Simulation summary

Within r2SCAN molecular dynamics, the recoil ejection of O from the surface of bare α-quartz SiO2(0001), closed by siloxane bridges (kick 25° from the outward normal at a random open azimuth to the O atom, which has 2 O-Si bonds to the surface and is outermost, 1.44 nm² cell at 0 K, one trajectory after a recoil of 11.57 eV) is found to have a gain in potential energy (at 5.47 fs) of 2.01 eV, a gain in potential energy (at 11.01 fs) of 5.36 eV, a gain in potential energy (at 20.35 fs) of 8.02 eV, a gain in potential energy (at 33.13 fs) of 9.00 eV, a gain in potential energy (at 50.49 fs) of 9.03 eV and a gain in potential energy (at 66.17 fs) of 9.10 eV. The etch step H(g) → H (on the site's own Si), with the surface's Si-Si (the named bond) parted, which frees SiH2(OH)2 (the first reaction of H• near the Si-Si back bond of (*Si)SiH(OH)2) on Si(111) terminated with one H per outermost Si atom (surface unit cell of 1.15 nm²) was studied in transition-state theory on rev-vdW-DF2//r2SCAN+rVV10 (remark: r2SCAN+rVV10 missed its lab check on barriers; another bond may react more easily; semilocal DFT tends to lower or remove radicals' barriers), where its log10 of the rate of crossing the barrier in s⁻¹ (from the gas at 1 Torr, per free site, 25 °C) equals 4.5, its log10 of the rate of crossing the barrier in s⁻¹ (from the gas at 1 Torr, per free site, 250 °C) equals 4.6 and its log10 of the rate of crossing the barrier in s⁻¹ (from the gas at 1 Torr, per free site, 600 °C) equals 4.7. N hopping between interstitial positions in cobalt metal (Fm-3m, No. 225) (ferromagnetic state, at 1 bar NH3 and 1 bar H2, dilute-solution approximation, ignoring compound formation) was studied in r2SCAN + harmonic transition-state theory on rescaled RPBE geometries and vibrations (remark: the same calculation in RPBE missed its lab check on diffusivities; this functional tends to overestimate metals' moments), where its log10 of the permeability in atoms/(m s) (100 °C) equals -21.4, its log10 of the permeability in atoms/(m s) (400 °C) equals -1.2 and its log10 of the permeability in atoms/(m s) (800 °C) equals 8.4. Within HSE06-D3(BJ)//r2SCAN+rVV10, the reaction Hf(NMe2)* + 3 F* → Hf vacancy + HfF3(NMe2)(g) at a top Hf atom (originally bonded to already come out onto the surface, 6.3 Å from its site, and has 6 F) on fluorinated (-111) surface of monoclinic HfO2 with 18.3 F atoms per nm² (restructured surface, 1.31 nm² supercell) (remark: not checked against measurements; the surface has many rebuilt forms, and lower ones may exist; the surface is metastable, as it has a lower form) is found to have a desorption energy of the etch product of 2.83 eV. Within RPBE//rev-vdW-DF2, the reaction CHCHCHCHCH* → CHCHCHCCH* + H* on Si-terminated TaSi2(10-12) (remark: not checked against measurements) is found to have a reaction energy (each species adsorbed separately) of -0.15 eV. Mo(CO)4 adsorbed on Mo(110) was studied in r2SCAN+rVV10//rev-vdW-DF2 (remark: the same calculation in rev-vdW-DF2 missed its lab check), where its formation energy (against Mo(s), CH4(g), H2O(g) and H2(g)) equals 4.05 eV. An O atom (bonded to 1 In, 1 Ga and 2 Zn; 2.71 Å from the defect) at an O vacancy (charge 0; the missing O was bonded to 1 In, 1 Ga and 1 Zn; nearest metals Zn at 1.4 Å, Ga at 1.7 Å, In at 1.9 Å, Zn at 2.8 Å and Zn at 3.4 Å) in amorphous InGaZnO4 of low density (5.53 g/cm³) was studied in HSE06 on r2SCAN geometries (remark: such values missed their lab check; a learned potential made the glass), where its quadrupole coupling C_Q of ¹⁷O equals -3.11 MHz. gaseous Hf(NCO)2 (name: bis(isocyanato)hafnium) was studied in ωB97X-D3(BJ), where its Hf-N distance (center to ligand) equals 2.028 Å and its N-Hf-N angle equals 149 degrees. Within r2SCAN on HSE06 geometries, a pair made of a C-for-O substitution and an O monovacancy (C_O–V_O) in α-aluminium oxide (charge -1, spin 1/2, about C1 symmetry, nucleus: C with 4 Al at 1.85 to 1.91 Å, part of the defect, 4.03 Å from the atom with the most spin) (remark: in a test radical the isotropic part was over 25% off the all-electron value) is found to have an isotropic ¹³C hyperfine coupling a of 57.0 MHz and an axial ¹³C hyperfine coupling b (A∥ = a + 2b) of 20.1 MHz. Within vdW-DF2, AlMe2Cl adsorbate on pristine Ru(0001) (associative (non-dissociative) adsorption at 0.99 nm⁻²) (remark: at best metastable, as a reacted form is lower in r2SCAN+rVV10) is found to have a shortest bond from adsorbate Cl to surface Ru of 2.57 Å. Within DFT-HSE06, W in an interstitial position (W_i) in ordered In0.125Al0.875N (Cm, No. 8) (ordered alloy, chemical potentials referenced to the elemental phases) (remark: a lower state may be missing; a hybrid suits this metal reservoir poorly; not checked against measurements) is found to have a formation energy with Fermi level in mid gap of 8.19 eV, a most stable charge with Fermi level in mid gap of 2 e, a formation energy with Fermi level at valence band top (charge +5) of 0.30 eV, a formation energy with Fermi level at valence band top (charge +4) of 0.36 eV, a formation energy with Fermi level at valence band top (charge +3) of 1.56 eV and a formation energy with Fermi level at valence band top (charge +2) of 3.64 eV. (cyclopentadienyl)tris(dimethylamido)hafnium adsorbed on a full inhibitor layer of benzenethiol (bound by PhSH → C6H5S* + ½ H2; 5.4 per nm²) on clean (111) facet of Cu (surface cell area 1.48 nm², p = 10 Pa) was studied in transition-state theory on r2SCAN+rVV10 (remark: not checked against measurements; with estimated vibrations), where its log10 of the equilibrium fractional coverage by the intact molecule, ignoring reactions (250 °C) equals -9.8. the gas-phase dissociative ionization e⁻ + OsMe3 → OsMe2 + CH3⁺ + 2 e⁻ was studied in r2SCAN-D4//ωB97X-D3(BJ) (remark: not checked against measurements), where its thermochemical threshold energy at 0 K equals 12.74 eV. Within r2SCAN+rVV10, Cr in an interstitial position (Cr_i) in cubic indium monophosphide (F-43m, No. 216) is found to have a distance from the Cr atom to its nearest neighbour, P (charge +2) of 2.47 Å. Within r2SCAN+rVV10, Pca21-phase Hf0.5Zr0.5O2 doped with 6.25% La and 6.25% Y (cation-site basis) and containing 3.12% compensating O vacancies (O-site basis) (unstressed, disorder represented by a single Hf14Zr14La2Y2O62 quasirandom cell) is found to have a volume per cation site of 34.59 Å³ and a mean polar displacement of the anions from their fluorite sites of 0.232 Å. Within r2SCAN ΔSCF on r2SCAN+rVV10 geometries, an Al atom (bonded to 4 C; one of 2 alike) of gaseous trimethylaluminium dimer (Al2Me6) (one molecule in free space) (remark: its lab check passed, but lacked some of these elements; its calibration, in a metal, may not carry over) is found to have a core-level Al 2p3/2 binding energy (from the vacuum level, calibrated to one measured line) of 78.97 eV.